DFT results

At the r2SCAN+rVV10 level, P4mm BaTiO3(110) on Fd-3m MgAl2O4(110) shows an ideal work of separation of 2.70 J/m2, a closest atomic contact across the interface of 1.83 Å and an interfacial dipole shift of -0.572 eV.
At the r2SCAN+rVV10 level, Cu3Au(111) on WC-ended W2C(110) (ζ-Fe2N structure) shows an ideal work of separation of 3.35 J/m2, a work of adhesion (capped at twice the metal surface energy) of 3.26 J/m2, an equilibrium wetting angle θeq of 0 deg and a metal–substrate distance of 1.49 Å.
According to r2SCAN+rVV10, monolayer α-In2Se3 (tetrahedral In down) on Al(110) (remark: the sheet didn't stay whole) has an unrelaxed work of separation W_sep of 1.57 J/m2, an interlayer spacing at the contact of 2.47 Å, a contact work function of 4.15 eV and a vacuum level with the sheet relative to that without it of 1.34 eV.
At the r2SCAN+rVV10 level, I4/mmm In(110) on Pm-3m Mg3NF3(100), lattice match 2 (remark: this method failed a lab check: work of separation) shows an ideal work of separation of 0.516 J/m2.